Computed values

formula  space group  case  method  remark  electron band mass [m₀]
KCN  R3m, no. 160  at p = 10 GPa  GGA-PBEsol  -  0.70
Na2LaYS4  P2/m  -  BLYP  doubtful  0.62
HgGeTeO6  P312, no. 149  -  r²SCAN  -  0.22
C6H14N2  P2_1/c, no. 14  ε_biax = +0.75% in the (001) plane  HSE06+D3  -  1.24
Pb2MgZnS4  Pm  -  HSE06  -  0.60
LuScH2ClI3  P3m1, no. 156  -  r²SCAN+D3(BJ)  -  3.08
KNaZn3O4  Cm  +1.5% biaxial strain in the (001) plane  GGA-PBEsol  -  0.25
C16H4Br4N4  P-1, no. 2  -  rVV10  doubtful  3.09
K3BrI2  Imm2, no. 44  -  GGA-PBEsol  -  0.46
perovskite TlMnF3  -  uniaxial strain ε = -1% along [001]  LDA+U  doubtful  0.45
Mg8SeTe7  Pmm2  +3% uniaxial strain along [010]  HSE06  -  0.20
Cs3NbO4  I-42m, no. 121  with the lattice vectors of Rb3NbO4  mBJ  -  1.29
Pd2TeSeO6  Cm  -1% uniaxial strain along [010]  rVV10  -  1.00
MgZn3W4S16  C2, no. 5  -  r²SCAN  -  0.63
C6H11F6N2P  P2_1/c, no. 14  at p = 2 GPa  HSE06+D3(BJ)  -  3.16
Ge2N2O  Cmc2_1, no. 36  uniaxial strain ε = -1% along [010]  LDA  -  0.35
GaAlAsSb  Pmc2_1, no. 26  -  SCAN  -  0.06
delafossite CuGaO2  R-3m, no. 166  uniaxial strain ε = -0.75% along [11-20]  r²SCAN  -  0.48
Te2O2SeS  Pm, no. 6  -  r²SCAN+D3(BJ)  doubtful  0.27
Si2H2Cl4  P2_1/c, no. 14  uniaxial strain ε = +0.5% along [001]  HSE06  doubtful  1.68
Cu2ZnCdGa2S6  P1, no. 1  ε_biax = +2.4% in the (001) plane  BEEF-vdW  -  0.12
perovskite RbCaH3  -  ε_biax = +1.6% in the (001) plane  PBEsol+D3(BJ)  doubtful  0.46
C2HgN2O2  C2/m, no. 12  -  HSE06+D3  doubtful  2.29
Sb2O3  P6_3mc, no. 186  -  r²SCAN  -  0.46